Simulation summary

formula, symmetry, system, theory, remark, result
Ti3C2O, #12, "(0 1 0)-oriented surface, 13.6 Å film", DFT (r2SCAN), -, density of states within about 0.2 eV of the Fermi energy 0.397 states/eV per atom
Cr3C2, Cmcm, "Sb substituting for Cr (site 1 of 2), 1 in 18", DFT (r2SCAN), -, "lattice parameter a 2.783 Å; b lattice parameter 9.249 Å; c-axis lattice parameter 7.111 Å; ⟨d_NN⟩ (dopant site, 4-fold coordination) 2.271 Å; volumetric strain based on volume per atom 3.817 %"
GaAlTe2, P-6m2, "Si substituting for Ga, 1 in 8", BEEF-vdW, doubtful: it includes the strain energy of another functional's geometry, ΔE_sub 1.6 eV
ZrRh5Al4, -, "(101)-oriented film, about 9 Å thick (on the ordered crystal's own axes)", hybrid DFT (HSE06), -, calculated VBM–CBM gap 0.0 eV
D022 TaNi3, I4/mmm, "(100) surface, 7.2 Å film", EAM (force field), -, surface energy γ 2.1 J/m^2
TiVW, P4/nmm, "(100) surface, 7.7 Å film", r²SCAN+SOC, -, density of states within about 0.2 eV of the Fermi energy 0.950 states/eV per atom
Mg2Cd2ZnS5, Cm, "Cu substituting for Zn, 1 in 5", hybrid DFT (HSE06), -, "lattice parameter a 13.38 Å; b lattice parameter 4.044 Å; c-axis lattice parameter 9.872 Å; ⟨d_NN⟩ (dopant site, 4-fold coordination) 2.339 Å; volumetric strain based on volume per atom -0.310 %"
alpha-arsenic(III) telluride, #12, "Ta atom occupying an As lattice site (6-fold site), 1 in 12", r²SCAN+D3(BJ), -, "lattice parameter a 14.48 Å; b lattice parameter 4.078 Å; c-axis lattice parameter 9.937 Å; ⟨d_NN⟩ (dopant site, 6-fold coordination) 2.801 Å; volumetric strain based on volume per atom -0.038 %"
Ag15InSn4, P4/mmm, "neutral In-on-Ag antisite (site 3 of 6), 40-atom cell", DFT (r2SCAN), -, mean outward NN displacement Δr around the defect 0.044 Å; maximum host-atom displacement 0.088 Å
Ti4MoC4, I4/m, -, hybrid DFT (HSE06), -, calculated VBM–CBM gap 0.0 eV
Au3Ge2, #2, "(1 0 0)-oriented surface, 9.8 Å film", DFT (PBEsol), -, density of states within about 0.2 eV of the Fermi energy 0.390 states/eV per atom
U2Co3Si, P63/mmc, "(10-10) surface, 13.1 Å film", DFT-LDA, -, density of states within about 0.2 eV of the Fermi energy 1.732 states/eV per atom; spin polarization P close to the Fermi level 9.33 %; maximum site-projected spin moment 1.113 μ_B
ZnCrAlS4, Imma, "Si substituting for Al, 1 in 4", MACE-MPA-0 (machine-learned potential), -, ΔE_sub 1.8 eV
Hf2Nb2Zn, I4/mmm, -, DFT (PBEsol), -, "elastic stiffness c33 176.4 GPa; elastic stiffness c44 60.33 GPa; isotropic Poisson ratio (VRH) 0.328; speed of sound (longitudinal, polycrystalline) 4.326 km s⁻¹; shear sound speed (polycrystalline) 2.187 km s⁻¹; elastic Debye temperature θ_D 277.5 K"
Sc4PtCu2Ga, #166, "Zr atom occupying a Sc lattice site (14-fold site), 1 in 16", DFT (r2SCAN), -, "lattice parameter a 4.630 Å; c-axis lattice parameter 22.79 Å; ⟨d_NN⟩ (dopant site, 14-fold coordination) 3.029 Å; volumetric strain based on volume per atom 0.264 %"
Pt7Zn2, #162, -, DFT (PBEsol), -, elastic Debye temperature θ_D 281.1 K